{"compound": "a single Hf adatom on Au(111)", "method": "r2SCAN+rVV10", "remark": "this method missed its lab check on metal adatoms; the adatom is metastable, as it's lower once it enters or rearranges the surface", "adsorption energy relative to the free atom (negative = bound) [eV]": -5.037}
{"compound": "single magnesium adatom on the hydrogen-terminated (111) surface of silicon (one hydrogen atom per top-layer atom)", "method": "GGA-PBEsol", "remark": "the same calculation in r2SCAN+rVV10 missed its lab check on metal adatoms", "adsorption energy relative to the free atom (negative = bound) [eV]": -0.123}